Simulation summary

According to DD-r²SCANH, Li5BiO5 [C2/m] has a computed band-gap energy of 4.0 eV.
At the DFT-LDA level, MnFe5Al6 [P4/mmm] (applied [110]–[001] shear of +2.25%) shows a computed band-gap energy of 0.0 eV.
According to GGA-PBEsol, Cs2SH2Br4 [I4/mmm] has a computed band-gap energy of 0.6 eV.
According to GW (G₀W₀@r²SCAN), W2Mo2Se3Te5 [Cm] (at 4 GPa) has a computed band-gap energy of 0.9 eV.
At the r²SCAN level, CrPd9Au2 [P4/mmm] shows a computed band-gap energy of 0.0 eV.
According to HSE, ZnAl4Sb4S [R3m] (lattice parameters set to ZnAl4As4S values) has a computed band-gap energy of 0.8 eV.
According to HSEsol, Fe3CoMn2 [C2/m] ((001) biaxial strain, ε = +0.8%) has a computed band-gap energy of 0.0 eV.
According to AM05, Rh4Cu2In2BC [I4/mmm] (applied [110]–[001] shear of +2.25%) has a computed band-gap energy of 0.0 eV.